Computed values

an O vacancy with 2 N in place of 2 O beside it near the interface of amorphous SiO2 on amorphous InGaZnO4 (model 2), 1.2 Å into the amorphous InGaZnO4 from interface 1 by DFT-HSE06 (remark: one site in one model) → total spin magnetization in charge state +2 2 μ_B, largest atomic Hirshfeld spin population, on N, charge state +2 0.82 μ_B
an adatom of W on free-standing monolayer 2H-WSe2 by DFT-HSE06 (remark: the same atoms are lower as another defect; such sites, shapes and spins missed their lab check) → total magnetic moment (spin only) in charge state +2 0.0 μ_B, total magnetic moment (spin only) in charge state +1 1 μ_B, total magnetic moment (spin only) in charge state 0 0.0 μ_B, total magnetic moment (spin only) in charge state -1 1 μ_B, total magnetic moment (spin only) in charge state -2 0.0 μ_B
O vacancy near the interface of SiO2 on the polar faces of GaN, a-SiO2/GaN(000-1) N-face, interface 2, 2.7 Å into the a-SiO2, site bonded to 2 Si by DFT-HSE06 (remark: one site in one model) → total spin magnetization in charge state +1 1 μ_B, shortest Si-Si distance across the vacancy in charge state +1 3.58 Å, largest atomic Hirshfeld spin population, on Si, charge state +1 0.64 μ_B
an O vacancy with added NH near the interface of amorphous HfO2 on amorphous In2O3, 0.0 Å into the amorphous HfO2 from interface 1 by DFT-HSE06 (remark: one site in one model) → total spin magnetization in charge state +1 1 μ_B, largest atomic Hirshfeld spin population, on N, charge state +1 0.58 μ_B
defect complex V_O + 2 H near the heterointerface of an amorphous Al2O3 film on amorphous InGaZnO4, z = 0.4 Å into amorphous Al2O3, with z = 0 at interface 2 by DFT-HSE06 (remark: one site in one model) → total spin magnetization in charge state +1 1 μ_B, largest atomic Hirshfeld spin population, on In, charge state +1 0.38 μ_B
an N vacancy near the interface of SiO2 on Si3N4, 4.6 Å into the amorphous Si3N4 from interface 1, at a site bonded to 3 Si by DFT-HSE06 (remark: one site in one model) → total spin magnetization in charge state 0 1 μ_B, shortest Si-Si distance across the vacancy in charge state 0 2.16 Å, largest atomic Hirshfeld spin population, on Si, charge state 0 0.50 μ_B
H_i near the interfaces of HfO2 with a SiO2 interlayer on Si(001), Δz = 0.7 Å into Si from interface 1 (top (001) face, Si against SiO2), 2 Si bonded in the +1 state, 1 Si in the -1 state by DFT-HSE06 (remark: one site in one model) → total spin magnetization in charge state +1 0.00 μ_B, shortest bond length of the H atom, to Si, charge state +1 1.623 Å, q_IAO(H), charge state +1 -0.16 e
O-vacancy defect near the Hf0.5Zr0.5O2(100) (orthorhombic)/SiO2 (amorphous) interface, d = 1.8 Å from interface 2 into the orthorhombic Hf0.5Zr0.5O2 layer, nearest neighbours 1 Hf, 2 Zr by DFT-HSE06 (remark: one site in one model) → total spin magnetization in charge state -2 0.00 μ_B, minimum cross-vacancy Hf-Zr distance, q = -2 3.11 Å